Computed values

When (2/3 CN + 1/3 I)/3C-SiC(111) (Si face, ε = −1%) is calculated with PBEsol (remark: counted from the hydrogen-terminated face), the additional surface stress is -6.19 N/m.
When +0.7%-strained Ge(111) with a mixed 2:1 H/Sb termination is calculated with PBEsol (remark: counted from the hydrogen-terminated face), the additional surface stress is -0.230 N/m.
We ran VASP (PBE) on Si(111) with 1/3 ML each of Br, Cl and F under +1% strain (remark: counted from the hydrogen-terminated face) and found that its additional surface stress is -0.224 N/m.
When (2/3 NC + 1/3 P)/3C-SiC(111) (C face, ε = +2.5%) is calculated with VASP (PBE) (remark: counted from the hydrogen-terminated face), the additional surface stress is -5.57 N/m.